We ran r2SCAN+D3(BJ)-ATM on K3Ta2SbO9 (P-3m1) and found that its electron effective mass is 0.90 m_0. We ran vdW-DF-cx on orthorhombic ordered Cd$_{0.25}$Mg$_{0.75}$O (Cmmm, no. 65) and found that its electron effective mass is 0.27 m_0. When orthorhombic LaInSe$_2$ (Pmn2$_1$, no. 31) is calculated with HISS, the electron effective mass is 1.78 m_0. When orthorhombic Sn$_2$HfSiO$_8$ (Imm2, no. 44) is calculated with DFT-PBEsol, the electron effective mass is 0.29 m_0. When KCs4CuO2Se (P4/mmm) is calculated with DFT-r2SCAN, the electron effective mass is 0.51 m_0. When ScInW2O8 (P-3m1) is calculated with DFT (LDA), the electron effective mass is 1.16 m_0. When orthorhombic HfTi$_2$SiO$_8$ (Cmm2, no. 35) is calculated with HLE17 (remark: doubtful), the electron effective mass is 2.00 m_0. We ran optB88-vdW on Ag2CdHfS2Te2 (Fmm2) (remark: doubtful) and found that its electron effective mass is 0.68 m_0. When rhombohedral Mg$_2$CdTeO$_6$ (R3, no. 146) is calculated with r2SCAN-L, the electron effective mass is 0.35 m_0. We ran DFT-r2SCAN on trigonal BeZn$_5$S$_4$Se$_2$ (P3m1, no. 156) and found that its electron effective mass is 0.20 m_0. When monoclinic ZnCdAs$_2$O$_7$ (Cc, no. 9) is calculated with DFT-PBEsol, the electron effective mass is 0.28 m_0. We ran LDA+U on monoclinic VH$_4$O$_2$BrCl (Cm, no. 8) (remark: not the ground state; doubtful) and found that its electron effective mass is 1.27 m_0.